Calculated properties

LAK on r2SCAN geometries gives an O atom (bonded to 2 In, 1 Ga and 1 Zn at 1.85 to 2.43 Å) in amorphous InGaZnO₄ (a-InGaZnO₄) (pristine, quenched model 6) (remark: such values missed their lab check; a learned potential made the glass) a ¹⁷O quadrupolar coupling constant C_Q of 2.60 MHz.
DFT-r2SCAN predicts that Pd (Fm-3m) (in shear on (111) along [1-10], other stresses relaxed) (remark: a lower, probably false magnetic state was set aside) has a ΔV/V0 at shear strain γ = 14% of 0.4 %, a ΔV/V0 at shear strain γ = 15.8% of 0.5 %, a ΔV/V0 at shear strain γ = 16.6% of 0.5 %, a ΔV/V0 at shear strain γ = 17.5% of 0.5 %, a ΔV/V0 at shear strain γ = 19.2% of 0.6 % and a ΔV/V0 at shear strain γ = 21% of 0.7 %.